DFT results

SnGe3Si2N8 (Pm), neutral Ge vacancy (site 3 of 3), 28-atom cell / r2SCAN / net spin magnetisation per cell 4 μ_B
Mo$_{2}$W$_{2}$S$_{7}$Se (No. 156), vanadium-on-Mo substitution (next to 3 S and 3 Se), V doping level: 25% / optB86b-vdW+U / net spin magnetisation per cell 0.961 μ_B / max. atomic spin moment m$_{s}$ 1.088 μ_B